Calculated properties

When WRb₂O₄ in C2/m is calculated with r2SCAN, the ρ_calc is 4.86 g/cm^3, the decomposition energy (negative if stable) is -122 meV atom⁻¹ and the E_coh is 5.34 eV/atom.